First-principles data

We ran HSE06 with independent particles, at long wavelengths on TlFeF6 (space group R-3) and found that its long-wave birefringence by independent particles on HSE06's bands is 0.007 and its long-wave refractive index by independent particles on HSE06's bands is 1.53.